Crystal & System & Theory & Remark & Zn 2p3/2 BE (vs. E_vac of the adsorbate-free surface, one-point calibration to experiment) [eV] \\
\hline
fluorinated wurtzite ZnO(10-10), with 11.9 F per nm² & surface Zn atom (bonded to 3 F and O, and to F of the adsorbate; 1.2 Å below the adsorbate-free surface's top heavy atom) beside reacted NF3 (split into NO (with O from the slab, with no bond to the surface) and 3 × F (on Zn)), coverage 0.75 per nm² & PBEsol ΔSCF on r²SCAN+rVV10 geometries & its lab check passed, but had no case like this; the surface is metastable, as it has a lower form; its calibration, in a metal, may not carry over; other products may be lower & 1028.23 \\